Calculated properties

At the PBE level, the (10-10) surface of SiGe (space group R-3m) (6.9 Å film, hydrogen-capped) shows a surface energy relative to the bulk and H2 molecules of 0.343 J/m².